[r2SCAN+U] Zn2V4O9 (C2/c): theoretical minimum direct band gap = 1.22 eV
[DFT-HSE06] AgGaTeSe (I212121): theoretical minimum direct band gap = 1.33 eV
[DFT-HSE06] Y4In2O9 (P21/c): theoretical minimum direct band gap = 3.75 eV
[DFT-HSE06] ZrNF (R-3m): theoretical minimum direct band gap = 3.41 eV
[DFT-HSE06] BaZnO2 (P3121): theoretical minimum direct band gap = 3.96 eV
[DFT-HSE06] Cu2ZnSiSe3S (P1): theoretical minimum direct band gap = 2.15 eV
[DFT-HSE06] Y6MgSi2Se14 (P3): theoretical minimum direct band gap = 2.91 eV
[DFT-HSE06] AuSc3O6 (P-1): theoretical minimum direct band gap = 3.62 eV
[HSE06+D3] C22H4O2F8 (P-1): theoretical minimum direct band gap = 2.90 eV, theoretical density = 1.90 g/cm3, energy relative to the most stable decomposition products = 306 meV atom⁻¹
[DFT-HSE06] Li6O(AsO4)Br (F-43m): theoretical minimum direct band gap = 5.65 eV
[DFT-HSE06] NaPF6 (Fm-3m): theoretical minimum direct band gap = 9.80 eV
[DFT-HSE06] Ca4Al6O12Te (I-43m): theoretical minimum direct band gap = 4.19 eV, theoretical band gap including spin-orbit coupling = 3.98 eV